DFT-HSE06 predicts that the (001) surface of Hf2TaGe6 in C222 (20.7 Å film) has a work function of 3.86 eV.
TASK predicts that an IrNa2O4(001) slab in C2/m (15.7 Å thick) has a work function of 4.21 eV.
optB86b-vdW gives an AgInLaMg(110) slab in F-43m (10.3 Å thick) a work function of 3.70 eV.
DFT-PBEsol predicts that an Au4In2Sb(10-11) slab in R-3m (12.5 Å thick) has a work function of 4.42 eV.
DFT-HSE06 predicts that an Au5Cu3(110) slab in P4/mmm (10.0 Å thick) has a work function of 4.73 eV.
optPBE-vdW gives a FeSc4Te(001) slab in C2/c (10.1 Å thick) a work function of 3.43 eV.
DFT-r2SCAN gives a slab model of the (110) surface of AgAuCaSr (thickness ≈ 8 Å, Hg substituted for the outermost Ag) a work function of 2.88 eV.
r2SCAN+D3(BJ) gives an orthorhombic CaO3V(100) slab (5.3 Å thick) (remark: doubtful) a work function of 2.65 eV.
DFT-HSE06 predicts that the (001) surface of MgIn8 in I4/mmm (9.8 Å film) has a work function of 3.89 eV.
r2SCAN+SOC gives an Au3CuIn(001) slab in Pmmn (15.6 Å thick) a work function of 4.24 eV.
MS1 predicts that a BaGdO2(11-20) slab in R-3m (3.5 Å thick) has a work function of 2.88 eV.
HSEsol+SOC predicts that a (10-10) film of Hf2AlB6 (about 9 Å thick ({11-20} on the underlying hexagonal axes)) has a work function of 4.42 eV.
DFT-r2SCAN gives the (100) surface of Hf5N4 in I4/m (7.1 Å film) a work function of 2.68 eV.
DFT-HSE06 predicts that a CuIr(101) slab in P4/nmm (10.1 Å thick) has a work function of 4.89 eV.
r2SCAN+SOC predicts that a Mo2Nb3W2(10-11) slab in R-3m (11.5 Å thick) has a work function of 4.10 eV.
BEEF-vdW predicts that the (100) surface of AuAg4In in Cmmm (6.1 Å film) has a work function of 4.51 eV.